First-principles data

TiTa2Nb3 [P4/mmm] by OFR2 -> volume 17.5 Å³/atom
chalcopyrite MgGeAs₂, under an applied pressure of 3 GPa by MS-PBEl -> volume 24.0 Å³/atom
monoclinic ordered Sb₂Te₂Se₀.₅S₀.₅ [#10] by r2SCAN+D3(BJ) -> density 6.060 g/cm³, mean distance to the nearest neighbour 2.952 Å, lattice constant a 7.230 Å, lattice constant b 4.171 Å, lattice constant c 10.36 Å, β of the conventional cell 103.5 °
cubic TaCu₃ [#221] by WC -> lowest optical phonon at the zone centre (negative if imaginary) 107.7 cm⁻¹
GaAl3B2P6 [P3m1], on the lattice of GaAl3B2As6 by r2SCAN0 -> calculated band gap 2.30 eV
trigonal RbRhTe₂ [#164] by QSGW -> calculated band gap 1.28 eV
K4Na2Li2TeSe3 [Fmm2] by optB88-vdW -> formation energy -1.21 eV/atom
tetragonal CaY₂Au₃ [#123] by r²SCAN -> density of states within about 0.2 eV of the Fermi level 0.640 states/eV per atom, Drude plasma energy (mean over directions) 5.262 eV, Drude plasma energy (in the basal plane) 5.578 eV, Drude plasma energy (along c) 4.563 eV, resistivity times mean free path, ρλ (mean over directions) 12.41 10⁻¹⁶ Ω m², resistivity times mean free path, ρλ (in the basal plane) 11.17 10⁻¹⁶ Ω m²
cubic CoPt₃ [#221], (001) in-plane biaxial strain of +3% by HSE -> lowest optical phonon at the zone centre (negative if imaginary) 94.83 cm⁻¹
orthorhombic La₂Au₃Ag [#25] by r2SCAN+D3(BJ) (remark: doubtful: it includes the strain energy of another functional's geometry) -> formation energy -0.74 eV/atom
MgBe2N2 [P-3m1] by HSE -> calculated band gap 5.41 eV
rhombohedral Sc₆WO₁₂ [#148], applied [1-100]–[0001] shear of +3.6% by HSE (remark: without LO-TO splitting) -> highest zone-center phonon frequency 861 cm-1
trigonal Pb₂CdI₆ [#162], (0001) in-plane biaxial strain of -2.25% by LDA -> lowest optical phonon at the zone centre (negative if imaginary) 23.48 cm⁻¹
monoclinic BaAgSn [#5] by r²SCAN -> lattice constant a 9.630 Å, lattice constant b 8.699 Å, lattice constant c 5.088 Å, density 6.679 g/cm³, mean distance to the nearest neighbour 3.117 Å, mean distance from Ba to its 12 nearest neighbours 3.599 Å
tetragonal YNiHgGe₂ [#119], lattice fixed to that of YNiHgSi₂ by r²SCAN -> mean distance to the nearest neighbour 2.552 Å, mean distance from the Ge site to its 5 nearest neighbours 2.459 Å
cubic CaZnAl₄ [#216] by revTPSS -> density of states within about 0.2 eV of the Fermi level 0.463 states/eV per atom